DFT results

r2SCAN+rVV10 run on the 180° domain wall on (100) in polar orthorhombic (Pca21) ZrO2, with the tetragonal pattern reversed and the polar layers in register (remark: not checked against measurements) finished: calculated band gap (of a single domain, on the supercell's k-mesh) = 4.40 eV, calculated band gap (with the walls, on the supercell's k-mesh) = 4.42 eV, valence band edge relative to a single domain's = -0.03 eV, conduction band edge relative to a single domain's = -0.01 eV
HSE06 on r2SCAN geometries run on amorphous In-Ga-Zn-O (In:Ga:Zn = 3:1:1), O atom (neighbours In at 2.01 Å (which has 5 O), In at 2.04 Å (3 O), In at 2.11 Å (6 O); 2.74 Å from the defect) at an O vacancy holding one H (charge 0; as H on metal; the missing O was bonded to 4 In; nearest metals In at 2.1 Å, In at 2.1 Å, In at 2.6 Å, In at 2.6 Å and In at 2.9 Å) (remark: not checked against measurements; a learned potential made the glass; it may ionize in a larger cell; this form is never the stable one in HSE06) finished: isotropic ¹⁷O hyperfine coupling = -26.1 MHz, principal ¹⁷O hyperfine value (smallest in size) = -12.7 MHz, principal ¹⁷O hyperfine value (middle in size) = -13.2 MHz, principal ¹⁷O hyperfine value (largest in size) = -52.5 MHz
transition-state theory with Eckart tunneling on PBE0-D3(BJ)//ωB97X-D3(BJ) run on gas-phase ligand exchange Rh(hfac)(CO)2 + AlH3 → RhH(CO)2 + AlH2(hfac), hfac: hexafluoroacetylacetonate (remark: not checked against measurements; in ωB97M-V at 300 °C it's limited by collisions, so only an upper bound; overstated, as the saddle lies below the reactants; the pair may be trapped as a complex) finished: log10 of the rate constant in cm³ molecule⁻¹ s⁻¹ (100 °C, high-pressure limit) = -9.4, log10 of the rate constant in cm³ molecule⁻¹ s⁻¹ (200 °C, high-pressure limit) = -9.3, log10 of the rate constant in cm³ molecule⁻¹ s⁻¹ (300 °C, high-pressure limit) = -9.3, log10 of the rate constant in cm³ molecule⁻¹ s⁻¹ (400 °C, high-pressure limit) = -9.2
r2SCAN+rVV10//rev-vdW-DF2 run on monoclinic TaF₅ (space group C2/m, no. 12) (remark: not checked against measurements; has imaginary modes) finished: harmonic enthalpy of formation at 298 K (from solid Ta and F2 gas at 1 bar) = -3.467 eV/atom
detailed balance with unit sticking on rev-vdW-DF2 run on AlH₂(CH₃O)/Al₃Ta(110) (Al-terminated) (remark: this method missed its lab check on binding energies) finished: log10 of the desorption rate constant in s⁻¹ (200 °C) = -8.0, log10 of the desorption rate constant in s⁻¹ (300 °C) = -3.6, log10 of the desorption rate constant in s⁻¹ (400 °C) = -0.5
ωB97M-V//ωB97X-D3(BJ) run on vapor-phase elimination of atomic Cl from WSCl₂ to give WSCl (remark: not checked against measurements; a ground state's spin is unsure) finished: bond dissociation energy at 0 K = 4.54 eV
transition-state theory on rev-vdW-DF2//r2SCAN+rVV10 run on AlN(0001) with 0.75 ML NH₂ + 0.25 ML NH₃ on the surface Al atoms, reaction N-H* + MoCp2H2 → N-MoH2(C5H5)* + CpH (MoCp2H2 = bis(cyclopentadienyl)dihydridomolybdenum), 1.00 nm² supercell, gas pressure 10 Pa (remark: this method missed its lab check on sticking probabilities; the polar slab has an unscreened field) finished: Arrhenius activation energy of the reaction from the adsorbed state (250 °C) = 3.04 eV, log10 of the rate constant of the reaction from the adsorbed state in s⁻¹ (250 °C) = -16.7, log10 of the reaction probability per collision (250 °C) = -28.9
r2SCAN+rVV10 run on Sn_5/α-cristobalite SiO₂(101) with 4.9 single Si–OH groups per nm², most stable isomer lying flat on the surface (remark: the flat form isn't level) finished: shortest Sn-Sn distance within the cluster = 2.73 Å, shortest distance to a surface H atom = 2.99 Å, net Bader charge on the cluster = 0.19 e, net Hirshfeld spin moment on the cluster = 0.0 μB, adhesion energy against the free cluster frozen in this shape (positive if bound) = 0.75 eV
r2SCAN+rVV10 run on an adatom of Au on free-standing monolayer antimonene (buckled honeycomb) finished: most stable charge with Fermi level in mid gap = 0.00 e
DFT (r2SCAN) run on MoP (space group P-6m2), free-standing 1.12 nm thick (10-10) film, 8 atomic layers, unlike faces with the top one P-terminated, with 9.7 H atoms/nm² adsorbed in an ordered layer on the top face, 300 K, current along [0001] (remark: not checked against measurements) finished: ballistic conductance per width = 6.76 G₀/nm, ballistic conductance per cross-sectional area = 0.467 ×10¹⁵ S/m², ratio to the bulk's ballistic conductance per area = 0.637, ratio to the bulk's conductivity (at the same constant relaxation time) = 0.363, ratio to the clean film's ballistic conductance (along the same crystal direction) = 0.839
DFT (r2SCAN) run on 3R-Ta2CS2 (space group R-3m), r2SCAN structure (remark: without dispersion, so weakly bound layers or chains may lie too far apart) finished: product ρλ of resistivity and mean free path (constant mean free path, along a) = 13.5 ×10⁻¹⁶ Ω m², product ρλ of resistivity and mean free path (constant mean free path, along c) = 272 ×10⁻¹⁶ Ω m², product ρλ of resistivity and mean free path (constant mean free path, from the conductivity's mean over directions) = 19.8 ×10⁻¹⁶ Ω m²
r2SCAN+rVV10//rev-vdW-DF2 run on adsorbed layer of P atoms on Co/Si-terminated CoSi₂(110), 1.21 nm² surface supercell (remark: not checked against measurements) finished: mean formation energy per adsorbate (0.8 per nm², against PH3(g) and H2(g)) = -1.25 eV, mean formation energy per adsorbate (2.5 per nm², against PH3(g) and H2(g)) = -1.15 eV, mean formation energy per adsorbate (4.9 per nm², against PH3(g) and H2(g)) = -0.97 eV, mean formation energy per adsorbate (9.9 per nm², against PH3(g) and H2(g)) = -0.88 eV, mean formation energy per adsorbate (12.4 per nm², against PH3(g) and H2(g)) = -0.76 eV, mean formation energy per adsorbate (14.8 per nm², against PH3(g) and H2(g)) = -0.58 eV